Calculated properties

DFT (r2SCAN) run on rhombohedral ordered Sn1.5Ge1.5Pb in R3m finished: energy of formation = 0.12 eV/atom
DFT (PBEsol) run on rhombohedral ordered Mg0.25Hg0.75S0.5Se0.5 in R3m finished: energy of formation = -0.37 eV/atom
RPA@r2SCAN run on monoclinic IrRu2V3 in C2/m finished: energy of formation = -0.33 eV/atom
MACE-MPA-0 (machine-learned potential) run on Sc2Si3Ge in R-3m finished: energy of formation = -0.28 eV/atom